First-principles data

a Pt (111) coating on corundum-structured In2O3 (01−12) was studied in r2SCAN+rVV10, where its spacing equals 2.11 Å. Within r2SCAN+rVV10, a Cu3Au (111) coating on diamond-structured C (111) is found to have a spacing of 2.22 Å. a Cu (111) coating on CaWO4 (001) was studied in r2SCAN+rVV10, where its spacing equals 2.26 Å. Within r2SCAN+rVV10, a NiAl (110) coating on rock salt-structured TaN (110) is found to have a spacing of 2.12 Å. an Au (111) coating on zinc blende-structured SiC (110) was studied in r2SCAN+rVV10, where its spacing equals 2.12 Å. Within r2SCAN+rVV10, an Al (111) coating on β-silicon nitride-structured Si3N4 (0001) is found to have a spacing of 1.76 Å. Within r2SCAN+rVV10, Pt(001) on Ga2O3(010) (β-gallia structure) is found to have a spacing of 1.84 Å. a Hf (0001) coating on baddeleyite-structured HfO2 (001) was studied in r2SCAN+rVV10, where its spacing equals 1.01 Å. Within r2SCAN+rVV10, a Cu3Au (111) coating on NaTaO3 (120) is found to have a spacing of 1.97 Å. an Ag (001) coating on Nb2O5 (111) was studied in r2SCAN+rVV10, where its spacing equals 1.97 Å. a Sb (0001) coating on Nb2O5 (100) was studied in r2SCAN+rVV10, where its spacing equals 2.81 Å. Within r2SCAN+rVV10, a Ni (111) coating on LaAlO3 (10−14) is found to have a spacing of 1.58 Å.